First-principles data

Compound & Symmetry & Case & Functional & Computed lowest direct band-gap energy E$_{dir}$ [eV] \\
\hline
Ag2TeI4 & I4/m & (100) surface, 16.0 Å film & WC & 0.921 \\
cubic CoAsTe (001) surface & #198 & 11.8 Å thick layer & HISS & 1.255 \\
InGaSeTe & P3m1 & sheet, 3 layers & HISS & 0.965 \\
monoclinic Ge$_{6}$SiC (010) surface & #8 & 7.5 Å thick layer & HSE06 & 0.627 \\